crystal; symmetry; case; theory; remark; result
initially bare rutile SnO2(110), after replacing 1.6 O per nm² by S; -; reaction O(surface) + H2S(g) → S(surface) + H2O(g), 1.29 nm² cell; rev-vdW-DF2//r2SCAN+rVV10; "not checked against measurements; sensitive to the slab's thickness"; "average reaction energy from zero to this coverage -0.66 eV; average ΔE of reaction over the coverage range from 0.8 per nm² to the present coverage -0.63 eV"
cubic Sc2O3; Ia-3; Zr on Sc's site next to interstitial H, charge 0, on the Sc site with 6 O at 2.08 to 2.16 Å; DFT-r2SCAN; -; "Q_O (Bader, single atom at r = 3.0 Å from the defect centre) -1.37 e; average Bader charge of 3 O atoms 3.2 Å from the defect center -1.37 e; Q_Sc (Bader, single atom at r = 3.3 Å from the defect centre) 2.07 e; Q_Sc (Bader, single atom at r = 3.6 Å from the defect centre) 2.08 e; Q_Sc (Bader, single atom at r = 4.2 Å from the defect centre) 2.08 e; Q_Sc (Bader, single atom at r = 5.1 Å from the defect centre) 2.08 e"
zirconium disilicide (ZrSi2); Cmcm; freestanding [100]-oriented nanowire, 0.59 nm in diameter,, 6 atoms per repeat, as Zr2Si4; PBEsol on rescaled r2SCAN geometries; this method missed its lab check on elements' work functions; Φ 3.84 eV
indium(III) phosphide (InP); -; H–Si complex (H(i)–Si(In)), charge +1, spin 1/2, about C3v symmetry, nucleus: P with 4 In at 2.55 to 2.56 Å, 8.67 Å from the atom with the most spin, mean of 3 alike; DFT-HSE06; "this charge is never the stable one; the isotropic part lacks core polarization"; "³¹P HFC Axx (principal value of smallest magnitude) 22.3 MHz; ³¹P A-tensor principal component of second-largest magnitude 22.7 MHz; largest-magnitude principal value of the ³¹P hyperfine tensor 36.2 MHz"
ZnInGaO4; R3m; Sn on Zn's site, ordered model, charge +2, no free-carrier scattering, 1e20 defects/cm³; PBEsol (partly with r2SCAN force constants) + T-matrix and Boltzmann transport; "the same calculation in r2SCAN missed its lab check on dopants that give free carriers; the defect's scattering is probably a little low; the real, disordered material conducts heat much less well"; κL ∥ c at 300 K 15.3 W/mK
iridium monosilicide (IrSi); Pnma; Rh on the Si site; DFT-r2SCAN; -; "QTAIM atomic charge q(Rh) -0.14 e; local magnetic moment on Rh 0 Bohr magnetons; relaxation volume 3.2 Å³; d_min(Rh-Si) 2.53 Å; d_min(Rh-Ir) 2.59 Å"
aluminium nitride (AlN); -; Ca–C complex (Ca(Al)–C(N)), charge +1, spin 1/2, about Cs symmetry, nucleus: Al with 4 N at 1.85 to 1.91 Å, 1.91 Å from the atom with the most spin, mean of 2 alike; r2SCAN on HSE06 geometries; "this charge is never the stable one; the sign means little, as η is near 1"; aluminum-27 nuclear quadrupole coupling eQV_zz/h 5.60 MHz
the reaction Zr(CH3CH(CH2)CH3)F3* → ZrF3* + CH3CH(CH2)CH3* on Al-terminated D023-ZrAl3(110); -; -; rev-vdW-DF2; -; "Zr-C separation at the saddle point for the dissociating bond 2.73 Å; ν_imag of the transition state (magnitude, slab frozen) 35 cm-1; transition-state net Bader charge of the adsorbate -1.33 e; ZPE correction to Ea,fwd -0.01 eV"
F-terminated Si(100)-(2×1) (one F per dimer atom); -; one impact of a neutral 75 eV Ar atom, incident along the normal, aimed at a point 0.1 Å from the highest atom, which is F, on a line that passes 0.11 Å from F 1.5 Å above the top and 0.60 Å from Si at the top, slab at 0 K, depths below the host's highest atom, negative above it; r2SCAN molecular dynamics; one trajectory, not a mean; "Ek(slab) after 451.6 fs 12.49 eV; Ek(slab) after 577.6 fs 11.27 eV"
HCOOH adsorbed on Ir(111) precovered with hexafluoroacetylacetonate at 1.9 per nm²; -; 1.61 nm² cell, hfac: hexafluoroacetylacetonate; r2SCAN+rVV10//rev-vdW-DF2; the same calculation in rev-vdW-DF2 missed its lab check on clean surfaces; adsorption energy ΔE_ads (exothermic negative) -1.01 eV
amorphous InZnO_x (In/Zn = 1/2); -; "O atom (bonded to 4 Zn; 3.13 Å from the defect) at an O vacancy holding one H (charge +1; as H on metal; the missing O was bonded to 1 In and 3 Zn; nearest metals Zn at 1.7 Å, In at 1.9 Å, Zn at 2.2 Å, Zn at 2.7 Å and In at 3.3 Å)"; DFT-r2SCAN; "such values missed their lab check; a learned potential made the glass; the sign means little, as η is near 1"; "¹⁷O quadrupolar coupling constant C_Q 2.42 MHz; ηQ 0.94"
Ga2O3 in the amorphous phase; -; "O atom (bonded to 4 Ga; 3.97 Å from the defect) at interstitial H (charge +1; as a hydroxyl; nearest metals Ga at 2.4 Å, Ga at 2.5 Å, Ga at 2.5 Å, Ga at 2.6 Å and Ga at 3.0 Å)"; HSE06 on r2SCAN geometries; "such values missed their lab check; a learned potential made the glass"; ¹⁷O quadrupolar coupling constant C_Q 2.31 MHz